Crystal & Space group & Functional & Cell volume per atom [Å³/atom] \\
\hline
Hf$_{4}$S & P2/c & PET-OMat-S (machine-learned potential) & 21.3 \\
Sc2SnSe & R-3m & PET-OMAD-S (machine-learned potential) & 21.6 \\
Cd$_{4}$ZnHgS$_{3}$Te$_{3}$ & Cm & HSE06 & 29.1 \\
Pt$_{7}$Cu$_{2}$ & P$\bar{3}$1m & HSE06 & 14.5 \\